1. a-HfO2 (6.7 F/nm²), C atom (bonded to 3 H and C; 0.5 Å above the adsorbate-free surface's top heavy atom) of intact adsorbed AlEt3, coverage = 0.84/nm2: r2SCAN ΔSCF on r2SCAN+rVV10 geometries (remark: its lab check passed, but had no case like this; one small patch, and a learned potential made the glass; the surface is metastable, as it has a lower form) C 1s binding energy (referenced to the vacuum level of the adsorbate-free surface, calibrated to one measured line) 289.38 eV
2. α-cristobalite SiO2(101) with 4.9 single silanols per nm², C atom (in C8H24GeO2SbSi2; bonded to 3 H and O; one of 2 alike) of the adsorbed product of the step O-Ge(OMe)3* + Sb(SiMe3)3 → O-Ge(OMe)2(Sb(SiMe3)2)* + SiMe3(OMe) (earlier: Ge(OMe)4 binds at O-H and loses OMe as MeOH), coverage 0.61 per nm²: HSE06 ΔSCF on r2SCAN+rVV10 geometries (remark: its lab check passed, but had no case like this; the product may have lower forms; less sure, as electrons probably drifted into a level that the hole pulls down) C 1s binding energy (referenced to the vacuum level of the adsorbate-free surface, calibrated to one measured line) 291.90 eV